compound; system; method; interatomic distance d(Si-S) [angstrom]
gaseous SiS⁻; doublet, anion of: silicon monosulfide; ωB97X-D3(BJ); 2.013